Computed values

Formula	Case	Functional	Remark	Passivation energy with atoms taken from or released to H2 and F2 molecules, EF at mid-gap of Ge (negative exothermic) [eV]	Passivation reaction energy (negative if exothermic) from HF (Fermi level at mid-gap of Ge) [eV]
regular Ge-Ge bond with added H and F near the interface of GeO2 on Ge(001)	d_int = 1.1 Å (in Ge, from interface #1)	r2SCAN	one site in one model; not checked against measurements	-2.97	-0.15